DFT-r2SCAN gives a neutral vacant Te site (VTe) in Nb$_{5}$Te$_{4}$ (I4/m, no. 87) (Te-rich regime) a unrelaxed formation energy of 3.44 eV and a change of net moment of 0.0 μB.

DFT-r2SCAN gives the (100) surface of WN2 (Fd-3m) (ending in half a plane of N over W, from the bulk band edges) an ionization energy of 6.16 eV.